Computed values

| compound | system | functional | remark | ΔEel of the Ge–Si bond-breaking transition state TS3 vs. separated reactants [kJ/mol] |
|---|---|---|---|---|
| oxidation of the Ge–Si bond in the SiGe cluster model Ge(SiH3)F2-SiH3 by HO2⁻ in water | extra explicit H2O: 3, etchant: 1 mol/L, reaction type: multistep oxidation | ωB97M-V/SMD//B3LYP-D4 | this method missed its lab check; no saddle was found, so a constrained structure stands in for it | -65.2 |